DFT results

* Re(0001) with 1.0 O per nm² on its terrace, etch step *ReO2 + *O → ReO3(g) (the Re is an adatom, and takes O from the terrace), 1.05 nm² cell: r2SCAN+rVV10 (remark: not checked against measurements; a higher saddle may lie on the way; the open-shell product is less sure) overall barrier (largest rise from any state to a later one, desorption included) 5.66 eV
* amorphous Al2O3 with 7.2 OH per nm², reaction O-H* + MoO2Cl2 → O-MoO2Cl* + HCl at a full inhibitor layer of ethanol (bound by EtOH + OH* → C2H5O* + H2O; 5.4 per nm²), 1.11 nm² cell, gas at 10 Pa: transition-state theory on optB88-vdW//r2SCAN+rVV10 (remark: not checked against measurements; one patch of a glass that a learned potential made; the slab has a lower form; with estimated vibrations) log10 of the rate constant of the reaction from the adsorbed state in s⁻¹ (400 °C) 8.6
* the aqueous equilibrium [IrCl(H2O)5]²⁺ ⇌ [IrCl(OH)(H2O)4]⁺ + H⁺: LC-ωPBE-D3(BJ)/SMD//B3LYP-D4 with no outer waters and a literature proton hydration energy (remark: the same calculation in ωB97M-V/SMD missed its lab check; the method's mean absolute error on like measurements is 4.1 log units; a structure keeps a stray imaginary mode) pKa at 25 °C 2.2
* NiSi$_{2}$ (nickel disilicide) in Fm$\bar{3}$m, No. 225, unsupported nanowire of diameter 1.97 nm with its axis along [110], made, 89 atoms/cell, cell formula Ni$_{30}$Si$_{59}$: RPBE on rescaled r2SCAN geometries density of states at the Fermi level 0.288 states/(eV atom)
* amorphous HfO2 with 6.7 OH per nm², reaction O-[C3H7Cl2Si]* + HfCp(NMe2)3 → O-Hf(C5H5)(NMe2)2* + [C3H7Cl2Si]NMe2 (HfCp(NMe2)3 = (cyclopentadienyl)tris(dimethylamido)hafnium) at a full inhibitor layer of trichloro(propyl)silane (bound by Si(nPr)Cl3 + H* → SiC3H7Cl2* + HCl; 2.5 per nm²), 1.19 nm² cell, gas at 10 Pa: transition-state theory on HSE06-D3(BJ)//r2SCAN+rVV10 (remark: not checked against measurements; from a constrained structure, not a true saddle; one patch of a glass that a learned potential made; the final products' energy is unknown; with estimated vibrations) log10 of the net rate per site in s⁻¹, ignoring competing reactions (150 °C) -42.9, log10 of the net rate per site in s⁻¹, ignoring competing reactions (250 °C) -36.1, log10 of the net rate per site in s⁻¹, ignoring competing reactions (350 °C) -31.5
* elementary step (CH$_{3}$)$_{3}$CNH$_{2}$* + O* → (CH$_{3}$)$_{3}$CNH* + OH* on Mo(110): harmonic transition-state theory on RPBE//rev-vdW-DF2 (remark: a lower minimum lies just before the saddle) log10 of the forward rate constant in s⁻¹ (200 °C, per site at unit coverages) 2.4, log10 of the forward rate constant in s⁻¹ (300 °C, per site at unit coverages) 4.2, log10 of the forward rate constant in s⁻¹ (400 °C, per site at unit coverages) 5.4
* (101)-oriented alpha-cristobalite SiO$_{2}$ with 4.9 Q3 Si-OH surface sites per nm², band of the antisymmetric C-H stretch of CH3 bonded to N (the highest in wavenumber of 3 such; one mode per cell) at the reacting site after the step O-H* + Hf(NEtMe)4 → O-Hf(NEtMe)3* + HNEtMe, lateral cell size 1.6 nm²: rev-vdW-DF2 (remark: the product may have lower forms) mean length of the stretching bonds 1.098 Å
* V_O in low-density a-InGaZnO$_{4}$ (5.24 g/cm³), averaged over O sites coordinated by 4 In: r2SCAN meta-GGA (remark: a learned potential made the glass; not checked against measurements) energy relative to the average O site (charge +2) -0.10 eV
* RuAl (ruthenium aluminide) in Pm$\bar{3}$m, No. 221, vacancy-mediated migration of tantalum, on the Al sublattice, in a pair with one Al vacancy: PBEsol on r2SCAN geometries (remark: the same calculation in r2SCAN missed its lab check; the vacancy wasn't relaxed in its final electronic state) activation energy of diffusion at a fixed vacancy concentration 4.10 eV
* gas-phase dissociation GaMe(OSiMe3) → Ga(OSiMe3) + CH3: r2SCAN-D4//ωB97X-D3(BJ) (remark: not checked against measurements) bond dissociation energy at 0 K 0.80 eV
* aqueous [MnF2(H2O)4]⁺, octahedral, quintet: B3LYP-D4/C-PCM with no outer waters highest harmonic wavenumber 3812 cm-1
* amorphous In-Ga oxide (In:Ga = 1:5), Ga atom (bonded to 4 O at 1.84 to 1.90 Å), defect-free, quenched sample 1: LAK on r2SCAN geometries (remark: such values missed their lab check; a learned potential made the glass) quadrupole coupling C_Q of ⁷¹Ga 20.5 MHz
* LaB$_{2}$C$_{2}$ in P4/mbm, No. 127, cell and coordinates from the r²SCAN meta-GGA: r2SCAN meta-GGA ballistic conductance per area (across the (001) plane) 0.334 ×10¹⁵ S/m², ballistic conductance per area (across the (100) plane) 0.479 ×10¹⁵ S/m², ballistic conductance per area (across the (110) plane) 0.483 ×10¹⁵ S/m², ballistic conductance per area (across the (101) plane) 0.391 ×10¹⁵ S/m², ballistic conductance per area (across the (111) plane) 0.411 ×10¹⁵ S/m²
* outward diffusion of O at the Al-terminated θ-CuAl2(001) surface, the most weakly bound atom of an adsorbed layer of 5.5 O atoms/nm² (4 per cell), with the others left on the surface, from its most stable site up to 2.15 Å deep to that on the surface: r2SCAN+rVV10 on rescaled rev-vdW-DF2 geometries (remark: not checked against measurements) overall barrier (without zero-point energy) 1.03 eV
* adsorbed CH2C(O)CHCCHC on Rh(111): RPBE//rev-vdW-DF2 (remark: the same calculation in rev-vdW-DF2 missed its lab check) formation energy (against CH4(g), H2O(g) and H2(g)) 8.64 eV
* gas-phase electron-impact dissociative ionization e + CoHCl$_{2}$ → CoCl$_{2}$⁺ + H + 2e: PBE0-D3(BJ)//ωB97X-D3(BJ) (remark: not checked against measurements) thermochemical threshold energy at 0 K 11.53 eV